Computed values

At the DFT-LDA level, GaAl3S4Se2 in Cm, no. 8 shows a volume of 23 Å³ per atom.